Simulation summary

ordered Ge0.2Si0.8C in Cm, under biaxial strain of +4.5% in the (100) plane, other dimensions fixed by GFN1-xTB (tight binding) => calculated band gap 0.00 eV
In3GaP4 in Cm, +1% uniaxial strain along [001] by r2SCAN => volume 24.4 Å³/atom
Rb2KGdCl6 in Fm-3m by PBE+U => calculated gap between filled and empty bands at the mesh's k-points, which can be wider than the band gap (0 if under 0.1 eV) 4.71 eV
Sn3Si5C4Ge4 in P3m1 by PET-OMAD-S (machine-learned potential) (remark: without LO-TO splitting) => highest zone-center phonon 730 cm-1
monoclinic Br6K2Sn, biaxial ε∥ = -1.5%, (001) plane by r2SCAN => volume 33.2 Å³/atom
S2Ti in P-3m1, biaxial ε∥ = +3%, (0001) plane by optB88-vdW => lowest optical phonon at the zone centre (negative if imaginary) 88.58 cm⁻¹
Cl3I3PbTi, freestanding sheet, biaxially strained in plane by -0.8% by HSEsol => calculated band gap 2.21 eV
BCrTi in P-62m by PET-OMat-S (machine-learned potential) (remark: without LO-TO splitting) => highest zone-center phonon 606 cm-1
Ag5NiSn2 in Pm, biaxial ε∥ = +1.2%, (100) plane by PBEsol => volume 17.3 Å³/atom
CdP4STi4 in I4/mmm by MACE-MPA-0 (machine-learned potential) => volume 19.3 Å³/atom
NbZrO4 in P-4m2 by PBE => lattice constant a 3.594 Å, lattice constant c 5.174 Å, density 6.165 g/cm³, mean distance to the nearest neighbour 2.059 Å, shortest distance from Nb to its first shell of neighbours 2.044 Å, longest distance from Nb to its first shell of neighbours 2.044 Å
ordered CdSnS1.5Se0.5 in Pm by MACE-MPA-0 (machine-learned potential) => bulk modulus 60 GPa